β-SiC, Ca dopant on a Si site (CaSi), q = -1, 1 unpaired spin
functional: hybrid DFT (HSE06)
remark: from a small supercell, whose images affect the defect strongly
distance between Ca and its nearest C neighbour: 2.20 Å
Ca–C stretching force constant for the nearest C atom: 8.9 eV/Å²
distance from Ca to each of its 2nd to 4th closest C neighbours: 2.21 Å
Ca–C stretching force constant for the 2nd to 4th nearest C atoms: 9.9 eV/Å²